Crystal & Space group & Case & Method & Ionization potential (IP) [eV] \\
\hline
tetragonal MgAl$_{2}$Se$_{4}$ & I-4, #82 & (110) facet & r²SCAN+rVV10 & 6.5 \\
orthorhombic TiVN$_{2}$ & Pmmn, #59 & (010) facet & r²SCAN & 3.1 \\